DFT results

When 4H-SiC (space group P6₃mc) in which Be replaces 6.25% of the C atoms (3.0×10²¹ cm⁻³) (neutral dopant in a periodic supercell, quasi-cubic site with 4 Si neighbors, undoped r2SCAN lattice parameters, 3m site symmetry, without SOC) is calculated with HSE06 on r2SCAN geometries (remark: not checked against measurements; another form is close in energy, and other methods may prefer it; the valence band edge is ill-defined), the theoretical centre of gravity of the lowest majority-spin impurity band in the gap above the valence-band edge is 0.29 eV, the theoretical lowest majority-spin in-gap impurity band, lower edge relative to the valence band maximum is -0.61 eV, the theoretical EIB,top − E_VBM for the lowest majority-spin in-gap impurity band is 0.82 eV, the occupancy f of the lowest majority-spin impurity band (IB) in the gap is 100 %, the beryllium share of the lowest majority-spin impurity-derived band in the band gap is 26 % and the Be-neighbor share of the lowest majority-spin in-gap impurity band is 36 %.